First-principles data

At the RPBE level, pristine fcc Cu (pulled normal to (771) at 0 K with the lateral lattice held and no shear, in its smallest cell, which allows no slip, tension positive) shows a normal stress (at 33.75% strain) of 16.6 GPa, a normal stress (at 34.5% strain) of 16.6 GPa, a normal stress (at 36% strain) of 16.6 GPa, a normal stress (at 39% strain) of 16.5 GPa and a normal stress (at 42% strain) of 16.3 GPa.